1. hydroxylated (1̄11) surface of monoclinic HfO₂ with 2.3 terminal and 2.3 bridging OH groups per nm², surface Hf atom (bonded to 6 O, and to O of the adsorbate; 1.8 Å below the adsorbate-free surface's top heavy atom; one of 2 alike) beside the adsorbed product of the step OH* + CF3COOH → O2CCF3* + H2O, θ = 0.76 nm⁻²: PBEsol ΔSCF on r²SCAN+rVV10 geometries (remark: its lab check passed, but had no case like this; its calibration, in a metal, may not carry over; the product may have lower forms; less sure for a transition metal in a compound) Hf 4f7/2 core ionization energy (relative to the vacuum level of the surface with no adsorbate, calibrated using one experimental peak) 21.09 eV
2. bond cleavage in isolated Ru(CO)₃(PH₃)⁻ giving Ru(CO)₂(PH₃)⁻ + CO: ωB97M-V//ωB97X-D3(BJ) (remark: not checked against measurements) dissociation energy at 0 K 1.92 eV
3. gaseous V(O)Me, name: methyloxovanadium: CCSD(T)//ωB97X-D3(BJ) (remark: not checked against measurements) adiabatic ionisation potential (AIP) 7.63 eV, E(neutral) − E(anion) with both at the neutral equilibrium geometry 1.10 eV, AEA 1.22 eV, anion vertical detachment energy 1.28 eV
4. amorphous oxide of In and Zn in the atomic ratio 1:5, H atom (neighbours Zn at 1.67 Å (which has 4 O), Zn at 1.72 Å (3 O); nearest O at 2.33 and 2.37 Å) at interstitial H (charge 0; as H on metal; nearest metals Zn at 1.7 Å, Zn at 1.7 Å, Zn at 2.5 Å, Zn at 2.9 Å and Zn at 3.0 Å): r2SCAN (remark: a learned potential made the glass; the structure isn't a minimum in HSE06; this form is never the stable one in HSE06) l = 0 component of the spin population in the atom's PAW augmentation sphere 0.142 electrons
5. amorphous In-Ga-Zn oxide (In:Ga:Zn = 4:1:1), In atom (bonded to 5 O; 3.82 Å from the defect) at an O vacancy (charge 0; the missing O was bonded to 4 In; nearest metals In at 1.7 Å, In at 1.9 Å, In at 2.4 Å, In at 2.7 Å and In at 3.5 Å): r2SCAN (remark: not checked against measurements; a learned potential made the glass; with the core hole its sign may differ) In 1s BE shift (initial state only) vs. mean In BE of the defect-free film -0.01 eV, initial-state In 1s core-level shift (CLS) from the same atom's binding energy in the pristine structure 0.01 eV
6. surface reaction CH₃OH_ads → CH₃_ads + OH_ads on Rh(111) with a Cl precoverage of 6.0 × 10¹⁴ atoms/cm², supercell area of 1.01 nm²: RPBE//rev-vdW-DF2 (remark: not checked against measurements) reaction energy with each species adsorbed separately 0.46 eV
7. amorphous oxide of In and Zn in the atomic ratio 5:1, O atom (bonded to 3 In and 1 Zn; 3.48 Å from the defect) at interstitial H (charge -1; as H on metal; nearest metals Zn at 1.6 Å, In at 1.9 Å, In at 2.9 Å, Zn at 3.1 Å and In at 3.5 Å): r2SCAN (remark: such values missed their lab check; a learned potential made the glass; usually not the lowest form at this charge) ¹⁷O QCC (C_Q) -3.12 MHz, quadrupole asymmetry parameter η 0.55
8. gas-phase dissociative ionization e⁻ + AlCl2(NHtBu) → AlCl2 + NHtBu⁺ (rearranged) + 2 e⁻: B2GP-PLYP-D3(BJ)//ωB97X-D3(BJ) (remark: not checked against measurements) minimum energy thermochemically required for the reaction at 0 K 9.22 eV
9. diamond cubic Si [Fd-3m], Fe on Si's site, charge -1, 1 unpaired electron, no free-carrier scattering, 1e20 defects/cm³: PBEsol (partly with r²SCAN force constants) + T-matrix and Boltzmann transport (remark: the same calculation in r2SCAN missed its lab check on dopants that give free carriers; leaves out scattering by the defect's spin or reorientation; rough, as its electronic state depends on the k-points) relative decrease in lattice thermal conductivity κ_L at 300 K 68 %, defect-induced thermal resistivity at 300 K 16 m K/kW
10. dissociation of adsorbed PH into adsorbed H and adsorbed P on Si-terminated RhSi(011) with the MnP structure (b < a < c setting): RPBE//rev-vdW-DF2 forward activation barrier from the adsorbed reactant 0.56 eV
11. As–Au pair (neutral atoms, isolated), classical trajectories on the repulsive branch of the lowest potential curve found, at the stated c.m. energy: scalar-relativistic MP2 (remark: not checked against measurements) diffusion cross-section Q⁽¹⁾ at E = 100 eV 4.80 Å², diffusion cross-section Q⁽¹⁾ at E = 300 eV 3.18 Å², diffusion cross-section Q⁽¹⁾ at E = 1000 eV 1.80 Å², diffusion cross-section Q⁽¹⁾ at E = 3000 eV 0.994 Å²
12. SiCl₃CH₃ adsorbed on Ru/Si-terminated CsCl-type RuSi(110): r²SCAN+rVV10//rev-vdW-DF2 (remark: the same calculation in rev-vdW-DF2 missed its lab check) E_ad (negative = bound) -0.61 eV, reaction energy of formation from gaseous CH₄, SiH₄, HCl and H₂ -3.10 eV
13. amorphous oxide of Ga and Zn in the atomic ratio 1:1, H atom (neighbours Ga at 1.73 Å (which has 3 O), Zn at 1.84 Å (3 O); nearest O at 2.63 and 2.65 Å) at an O vacancy holding one H (charge 0; as H on metal; the missing O was bonded to 2 Ga and 2 Zn; nearest metals Ga at 1.6 Å, Ga at 1.7 Å, Zn at 2.1 Å, Zn at 2.4 Å and Zn at 2.9 Å): r2SCAN (remark: not checked against measurements; a learned potential made the glass; this form is never the stable one in HSE06) ¹H a_iso 267 MHz, ¹H hyperfine coupling tensor principal component (smallest in magnitude) 264 MHz, ¹H HFCC (intermediate-magnitude principal component) 267 MHz, largest-magnitude principal value of the ¹H hyperfine tensor 271 MHz
14. amorphous InGaZnO4 (cooled at 3 K/ps), O atom (bonded to 1 In, 1 Ga and 1 Zn; 3.91 Å from the defect) (the higher in coupling of 2 such) at an O vacancy (charge +2; the missing O was bonded to 2 In and 1 Zn; nearest metals In at 2.2 Å, Zn at 2.5 Å, Ga at 2.9 Å, In at 3.4 Å and Zn at 3.5 Å): HSE06 on r²SCAN geometries (remark: such values missed their lab check; a learned potential made the glass) ¹⁷O QCC (C_Q) 5.13 MHz
15. Cl–Se pair (neutral atoms, isolated), pair energy minus the sum of the isolated-atom energies, lowest state found: scalar-relativistic Hartree-Fock (remark: not checked against measurements) V(r = 1.8 Å) 0.600 eV, V(r = 2 Å) -0.932 eV
16. diffusive transport of titanium along the Σ5[001](310) symmetric tilt GB in molybdenum (bcc): RPBE (remark: the same calculation in r2SCAN missed its lab check) migration energy of the substitutional titanium–molybdenum vacancy complex along [001] 1.62 eV, migration energy of the substitutional titanium–molybdenum vacancy complex along [13̄0] 1.62 eV, Ti interstitial(cy) migration barrier along [001] 0.77 eV, Ti interstitial(cy) migration barrier along [13̄0] 1.19 eV